Sn4S3O5 (space group No. 1) by r²SCAN (remark: doubtful: it includes the strain energy of another functional's geometry) -> formation energy referenced to the Pbcn phases of SnO2 and SnS2 201.8 meV per atom
YSc3AlN5 (space group Cm) by SevenNet-0 (machine-learned potential) -> V/N 12 Å^3/atom
In2Ga5P5As2 (space group No. 160) by PET-OMat-S (machine-learned potential) -> single-crystal elastic constant C44 32.86 GPa
In2Al5Ga3N10 (space group No. 6) by MACE-MPA-0+D3(BJ) (machine-learned potential) -> G_VRH 135.0 GPa, isotropic Young's modulus in the Voigt–Reuss–Hill (VRH) scheme 338.9 GPa, Γ-point frequency of the computational cell's topmost phonon branch 712.0 cm-1, formation energy referenced to the R-3m phases of InAl4N5 and InGa4N5 20.55 meV per atom, isotropic Poisson ratio (VRH) 0.255, longitudinal sound speed in the polycrystalline material 8.112 km/s
CuGaW2O8 (space group No. 3) by GGA-PBEsol -> lattice parameter a 4.598 Å, b lattice parameter 5.635 Å, lattice constant c 4.923 Å
MnSnGe (100) surface (space group No. 129), d_slab = 6.5 Å by WC (remark: not the ground state) -> electronic density of states near the Fermi level (within about 0.2 eV) 0.673 states/eV per atom, spin polarisation near the Fermi level -20.43 %, maximum atom-resolved spin moment 2.940 μ_B
LuBiAl2O6 (space group No. 146) by revPBE -> electron band mass 0.46 mₑ
CoCu3 (space group No. 221) by GGA-PBE -> electronic density of states near the Fermi level (within about 0.2 eV) 0.989 states/eV per atom, avg. Fermi velocity v_F 2.310 10⁵ m/s, spin polarisation near the Fermi level -69.48 %, maximum atom-resolved spin moment 1.316 μ_B
Bi2O2Te (101) surface (space group No. 139), d_slab = 11.4 Å by MACE-MPA-0 (machine-learned potential) -> surface energy per unit area 0.4 J/m2
WMoSe4 (space group No. 51), freestanding sheet, 2L by HSE06@PBE -> ionisation energy 5.3 eV
trirutile ZnSb2O6 (100) surface, d_slab = 7.0 Å by GGA-PBEsol -> ⟨d_NN⟩ 1.962 Å, slab thickness between the outermost nuclei 6.915 Å, minimum nearest-neighbour distance 1.894 Å
FePd (space group R-3m), neutral Pd vacancy, 32-atom cell by GGA-PBEsol -> mean outward displacement of first-shell atoms from the defect site -0.048 Å, largest displacement magnitude among host-lattice atoms 0.054 Å
ZrCl (space group No. 166), freestanding sheet, 2L by DFT-LDA (remark: doubtful) -> electronic density of states near the Fermi level (within about 0.2 eV) 0.252 states/eV per atom
Ti3GeO8 (space group No. 6) by GGA-PBE -> theoretical width of the largest electronic gap close to E_F 2.830 eV, theoretical E_LUMO − E_HOMO 2.830 eV
galena (PbS), (110) slab, d_slab = 6.3 Å by GGA-PBEsol -> surface energy per unit area 0.6 J/m2
Pt4SSe6Te (space group No. 156), Bi_Se (site 3 of 6), 1 out of 24 by PBE+D3(BJ) -> electronic density of states near the Fermi level (within about 0.4 eV) 0.293 states/eV per atom
InI, freestanding sheet by HSE -> theoretical electronic band gap 2.8 eV
TiTaSi4 (space group No. 22) by vdW-DF-C09 -> electronic density of states near the Fermi level (within about 0.4 eV) 0.289 states/eV per atom
HfWN2 (space group No. 187), neutral V_W, cell size N_atoms = 36 by GGA-PBE -> mean outward displacement of first-shell atoms from the defect site 0.136 Å, largest displacement magnitude among host-lattice atoms 0.152 Å
In2NP (space group P3m1), (11-20) surface, 3.9 Å film by GGA-PBE -> CBM depth below vacuum 3.8 eV
GeSi4C5 (space group No. 82), Sb_Ge, 1 out of 4 by PET-OMAD-S (machine-learned potential) -> energy of substitution 1.9 eV
ScTaNb2Re2 (space group No. 44) by r²SCAN -> V/N 18 Å^3/atom
WMoS4 (space group Pm), sheet, 1 layer by PBE+D3(BJ) -> ⟨d_NN⟩ 2.405 Å, geometric thickness (center to center of the outermost atoms) 3.143 Å, lattice parameter a 3.157 Å, b lattice parameter 5.469 Å
In2AlAs3 (space group I-4m2), (100) surface, 8.5 Å film by GGA-PBE -> surface energy per unit area 0.5 J/m2
rutile-type SiO2 (110) surface, d_slab = 14.8 Å by GGA-PBE -> ionisation energy 7.8 eV; vs experiment: SiO2 (amorphous): ionisation energy 9.4 eV
B2O3 (space group No. 167) by DFT-LDA (remark: doubtful) -> hole effective mass (harmonic mean over directions) 1.918 mₑ
hcp Ni (0001) surface (space group No. 194), d_slab = 18.1 Å by GGA-PBEsol -> electronic density of states near the Fermi level (within about 0.2 eV) 1.990 states/eV per atom, spin polarisation near the Fermi level -82.96 %, maximum atom-resolved spin moment 0.663 μ_B
HfZr2CN2 (space group No. 156), neutral V_N (next to 6 Zr), pure-element reservoirs, 24-atom supercell by r²SCAN -> energy of formation 3.6 eV
beta-Ge3N4, neutral Ge_i, in the nitrogen-rich limit, using a cell of 42 atoms by GGA-PBEsol -> energy of formation 4.8 eV
PtNiGeSi (space group No. 11) by r²SCAN (remark: doubtful: it includes the strain energy of another functional's geometry) -> ΔH_f -0.5 eV per atom
ZrMoS4 (space group No. 51), neutral S_Mo, cell size N_atoms = 24 by PBE+D3(BJ) -> electronic density of states near the Fermi level (within about 0.4 eV) 0.481 states/eV per atom
NiAg3 (111) surface (space group No. 221), d_slab = 6.8 Å by WC (remark: doubtful: it includes the strain energy of another functional's geometry) -> surface energy per unit area 1.2 J/m2